{"compound": "Ni₃Hf₂Si₄", "space_group": "Cmce, orthorhombic", "system": "(010) face, terminated by Ni over Si", "method": "r2SCAN meta-GGA", "surface relaxation Δz of the outer Ni atoms (relative to the slab center, outward positive) [Å]": -0.20}
{"compound": "warwickite-type MgGaO₄B", "system": "(102) face, terminated by MgGa over MgGaO₈", "method": "r2SCAN meta-GGA", "surface relaxation Δz of the outer Mg atoms (relative to the slab center, outward positive) [Å]": -0.86, "surface relaxation Δz of the outer Ga atoms (relative to the slab center, outward positive) [Å]": 0.17}
{"compound": "Co₅Ge₃", "space_group": "Cmmm, orthorhombic", "system": "(221) face, terminated by CoGe over Co₃Ge", "method": "r2SCAN meta-GGA", "surface relaxation Δz of the outer Co atoms (relative to the slab center, outward positive) [Å]": -0.07, "surface relaxation Δz of the outer Ge atoms (relative to the slab center, outward positive) [Å]": 0.07}
{"compound": "Cd₂TeSe", "space_group": "I4̄2d, tetragonal", "system": "(001) face, terminated by a half-occupied layer of Cd over TeSe", "method": "r2SCAN+rVV10", "surface relaxation Δz of the outer Cd atoms (relative to the slab center, outward positive) [Å]": -1.41}
{"compound": "Zn₂SiO₄ (zinc orthosilicate)", "space_group": "I4̄2d, tetragonal", "system": "(101) face, terminated by a half-occupied layer of Zn over Zn and O", "method": "r2SCAN meta-GGA", "surface relaxation Δz of the outer Zn atoms (relative to the slab center, outward positive) [Å]": -1.13}
{"compound": "trigonal V₆C₅", "system": "(21̄1̄4) face, terminated by V₆C₅ over V₆C₅", "method": "r2SCAN meta-GGA", "surface relaxation Δz of the outer C atoms (relative to the slab center, outward positive) [Å]": 0.08}
{"compound": "Co₂K₆O₇", "space_group": "P2₁/c, monoclinic", "system": "(001) face, terminated by O over K and CoO", "method": "r2SCAN+U", "surface relaxation Δz of the outer O atoms (relative to the slab center, outward positive) [Å]": -0.05}
{"compound": "In₅Ti₂", "space_group": "P4/mbm, tetragonal", "system": "(110) face, terminated by 2 In (out of TiIn₂) over Ti (out of TiIn₂) and 2 In", "method": "r2SCAN meta-GGA", "surface relaxation Δz of the outer In atoms (relative to the slab center, outward positive) [Å]": 0.06}
{"compound": "ZnFe₂As₂O₁₀H₂", "space_group": "P2₁/c, monoclinic", "system": "(011) face, terminated by 0.5 H (out of OH) over a half-occupied layer of O, a half-occupied layer of Zn, a half-occupied layer of O, OH₀.₅ (out of OH), FeO, H, O, O, As, O, O, O, Fe and O", "method": "r2SCAN+U", "surface relaxation Δz of the outer H atoms (relative to the slab center, outward positive) [Å]": 0.07}
{"compound": "BaNi2Al5", "space_group": "Immm", "system": "(103) surface, ending in Ni over BaAl5", "method": "r2SCAN meta-GGA", "surface relaxation Δz of the outer Ni atoms (relative to the slab center, outward positive) [Å]": -0.41}
{"compound": "BaCo2(PO4)2", "space_group": "R-3", "system": "(01-12) surface, ending in O over Co", "method": "r2SCAN+U", "surface relaxation Δz of the outer O atoms (relative to the slab center, outward positive) [Å]": 0.00}
{"compound": "In₃Sc₂YSe₆", "space_group": "C2/m, monoclinic", "system": "(131) face, terminated by 2 Se over YSc₂In₃Se₂", "method": "r2SCAN+rVV10", "surface relaxation Δz of the outer Se atoms (relative to the slab center, outward positive) [Å]": -0.10}
{"compound": "CsEuBr3", "space_group": "Pnma", "system": "(001) surface, ending in 2 Br over Br", "method": "r2SCAN+rVV10", "surface relaxation Δz of the outer Br atoms (relative to the slab center, outward positive) [Å]": -0.10}
{"compound": "Co(BF4)F", "space_group": "C2/c", "system": "(001) surface, ending in half a plane of Co over F", "method": "r2SCAN+U", "surface relaxation Δz of the outer Co atoms (relative to the slab center, outward positive) [Å]": -1.55}
{"compound": "Zn₂MgS₃", "space_group": "Imm2, orthorhombic", "system": "(010) face, terminated by ZnS over MgS", "method": "r2SCAN meta-GGA", "surface relaxation Δz of the outer Zn atoms (relative to the slab center, outward positive) [Å]": -0.43, "surface relaxation Δz of the outer S atoms (relative to the slab center, outward positive) [Å]": 0.10}
{"compound": "C₆H₅Br₃Se", "space_group": "C2/c, monoclinic", "system": "(010) face, terminated by a half-occupied layer of Br over 2 Se", "method": "r2SCAN+rVV10", "surface relaxation Δz of the outer Br atoms (relative to the slab center, outward positive) [Å]": -0.16}
{"compound": "GaF₃ (gallium trifluoride)", "space_group": "R3̄c, rhombohedral", "system": "(112̄0) face, terminated by a half-occupied layer of F over a half-occupied layer of F and F", "method": "r2SCAN meta-GGA", "surface relaxation Δz of the outer F atoms (relative to the slab center, outward positive) [Å]": -0.23}
{"compound": "NaAlI₄ (sodium aluminum iodide)", "space_group": "Pnma, orthorhombic", "system": "(010) face, terminated by a half-occupied layer of I over NaAlI₂", "method": "r2SCAN+rVV10", "surface relaxation Δz of the outer I atoms (relative to the slab center, outward positive) [Å]": -0.20}
{"compound": "MgSr₃Ge₂", "space_group": "Ibam, orthorhombic", "system": "(121) face, terminated by Sr over Sr", "method": "r2SCAN meta-GGA", "surface relaxation Δz of the outer Sr atoms (relative to the slab center, outward positive) [Å]": -0.43}
{"compound": "kieserite-type ZnSeO₄·H₂O", "system": "(111) face, terminated by H over H, O, O and O", "method": "r2SCAN meta-GGA", "surface relaxation Δz of the outer H atoms (relative to the slab center, outward positive) [Å]": -0.01}
{"compound": "BiHP4O12", "space_group": "P-1", "system": "(010) surface, ending in H (out of HO) over O, O, P, O (out of HO) and PO", "method": "r2SCAN meta-GGA", "surface relaxation Δz of the outer H atoms (relative to the slab center, outward positive) [Å]": -0.69}
{"compound": "Sc3N2", "space_group": "P-3m1", "system": "(0001) surface, ending in Sc over N", "method": "r2SCAN meta-GGA", "surface relaxation Δz of the outer Sc atoms (relative to the slab center, outward positive) [Å]": 0.02}
{"compound": "double perovskite MoCoBa₂O₆", "system": "(110) face, terminated by 2 O over Ba₂CoMoO₂", "method": "r2SCAN+U", "surface relaxation Δz of the outer O atoms (relative to the slab center, outward positive) [Å]": -0.09}
{"compound": "Sn₂ZnBa", "space_group": "Cmcm, orthorhombic", "system": "(001) face, terminated by Sn2ZnBa over Sn2ZnBa", "method": "r2SCAN meta-GGA", "surface relaxation Δz of the outer Ba atoms (relative to the slab center, outward positive) [Å]": 0.02, "surface relaxation Δz of the outer Zn atoms (relative to the slab center, outward positive) [Å]": -0.30}